{"formula": "BiMg2SrSb", "sg": "P3m1", "case": "at T = 300 K", "xc": "r2SCAN+rVV10", "phononic part of the thermal conductivity for heat flow along the crystallographic a axis [W/(m·K)]": 5.3, "lattice thermal conductivity along [010] [W/(m·K)]": 5.3, "κph ∥ c [W/(m·K)]": 4.2}
{"formula": "CrF3", "sg": "P4/mbm", "xc": "r2SCAN+U", "remark": "without LO-TO splitting", "highest phonon wavenumber at q = 0 (without LO–TO splitting) [cm⁻¹]": 658}
{"formula": "VBa2S3F2", "sg": "Pnma", "xc": "r²SCAN", "average vibrational frequency of the barium atoms [cm⁻¹]": 97, "average vibrational frequency of the vanadium atoms [cm⁻¹]": 262, "average vibrational frequency of the sulfur atoms [cm⁻¹]": 217, "average vibrational frequency of the fluorine atoms [cm⁻¹]": 220}
{"formula": "Sc2Te3", "sg": "P2_1/m", "case": "at T = 600 K", "xc": "r2SCAN+rVV10", "κL [W/(m·K)]": 1.7, "lattice thermal conductivity κl in the absence of isotopic disorder [W/(m·K)]": 1.7, "lattice thermal conductivity κL for 100 nm grains [W/(m·K)]": 1.3, "phononic thermal diffusivity [mm²/s]": 1.2, "isochoric heat capacity per unit volume [MJ/(m³ K)]": 1.37, "specific-heat-weighted anharmonic phonon linewidth in percent of frequency": 3.6}